compound; symmetry; system; functional; remark; ΔH_f [eV atom⁻¹]
cubic LiZrCu4; F-43m; -; GGA-PBEsol; -; -0.10
monoclinic Nb2MoWSe8; Pm; -; r²SCAN+D3(BJ); -; -0.82
monoclinic HgZn2CdS4; Pm; -; PET-MAD-S 1.6+D3(BJ) (machine-learned potential); -; -0.78
trigonal Fe9PtPd2; P-3m1; -; GGA-PBEsol; -; 0.06
tetragonal Ta5Mo4Ni; P4/mmm; -; HSE; doubtful: it includes the strain energy of another functional's geometry; -0.18
InAl5P2Bi3As; P1; -; MACE-MPA-0 (machine-learned potential); -; -0.14
Pt3S2Te2Se2; -; two-dimensional crystal; SCAN; doubtful: it includes the strain energy of another functional's geometry; -0.47
rhombohedral Ru4Co; R-3m; -; r²SCAN; doubtful; 0.17
tetragonal LaPrMo4Si4C2; I4/mmm; -; PET-OMat-S (machine-learned potential); -; -0.48
orthorhombic ZrSnS3Se; Pmn21; -; r²SCAN+D3(BJ); -; -1.12
triclinic MgIn2SeSTe2; P1; -; HSE; -; -0.75
orthorhombic Mo2IrPt5; Amm2; -; revTPSS; doubtful: it includes the strain energy of another functional's geometry; -0.22
rhombohedral Zn5SSe3Te; R3m; -; HSE; -; -0.81
monoclinic Ba8AuIn2; C2/m; -; r²SCAN+D4+SOC; doubtful: it includes the strain energy of another functional's geometry; -0.37
rhombohedral Ru3PtGa4; R-3m; -; r²SCAN; -; -0.46
cubic Cs2LiFeCl6; Fm-3m; -; PET-OMat-S (machine-learned potential); not the ground state; -1.65